Computed values

When NbWNi₂Ge₂ [No. 31] is calculated with SevenNet-0 (machine-learned potential), the atomic volume is 14.1 Å^3/atom.
We ran r2SCAN+SOC on Sc₅RuAu₄ (101) [No. 123] (12.9 Å thick layer) and found that its WF is 3.64 eV.
We ran r²SCAN on a neutral Zn-site vacancy (VZn) (site 2 of 2) in ScZn₂SbO₆ [No. 146] (cell size N_atoms = 40) and found that its mean radial shift ⟨Δr⟩ of the defect's first neighbours (negative if inward) is 0.175 angstrom and its maximum atomic displacement in the host lattice is 0.201 angstrom.
When Ba₃SiO₅ [No. 140] is calculated with rMS-RPBEl, the calculated widest gap in the density of states around EF is 3.933 eV and the calculated energy gap between occupied and unoccupied states is 3.933 eV.
When Nb₃Ir₄Zn (110) [No. 123] (10.1 Å thick layer) is calculated with PBEsol, the WF is 4.69 eV.
When CrAl₈ [No. 139] is calculated with r²SCAN, the density of states within about 0.2 eV of the Fermi energy is 0.466 states/eV per atom, the spin polarization near the Fermi level is 5.45 % and the maximum site-projected spin moment is 3.096 Bohr magnetons.
We ran HSE06 on CsZnAs [No. 187] and found that its calculated bandgap is 0.99 eV.
We ran r²SCAN on GaAl₃N₂P₂ [No. 8] and found that its E_form is -0.74 eV/atom.
We ran PET-MAD-S 1.6 (machine-learned potential) on ZnSbTe2Cl [C2/m] and found that its E_form is -0.47 eV/atom.
We ran rev-vdW-DF2 on Al substituting for Ti in HfTiS2Se2 [P2/m] (1 in 4) and found that its density of states within about 0.4 eV of the Fermi energy is 0.221 states/eV per atom.
When neutral B in an interstitial position (Bᵢ) in SrMg₆Al₂ [No. 123] (cell size N_atoms = 72) is calculated with WC, the density of states within about 0.4 eV of the Fermi energy is 0.429 states/eV per atom.
When ScPtAl (001) [No. 62] (7.5 Å thick layer) is calculated with r2SCAN+SOC, the density of states within about 0.2 eV of the Fermi energy is 0.562 states/eV per atom.
We ran HSEsol on a (100) film of IrCuZnGa (thickness ≈ 10 Å, Li substituted for the outermost Cu) (remark: doubtful) and found that its density of states within about 0.2 eV of the Fermi energy is 0.258 states/eV per atom.
We ran HSE06 on a sheet of ZnPS3 and found that its unit-cell edge length a is 6.009 angstrom, its lattice parameter b is 6.164 angstrom and its thickness excluding van der Waals radii is 4.146 angstrom.
When Li₄SnO₄ [No. 63] is calculated with r2SCAN+D3(BJ) (remark: doubtful: it includes the strain energy of another functional's geometry), the E_form is -2.10 eV/atom.
We ran rVV10 on the (10-10) surface of Mg5Cu [P-62m] (4.6 Å film) (remark: doubtful) and found that its density of states within about 0.2 eV of the Fermi energy is 0.510 states/eV per atom.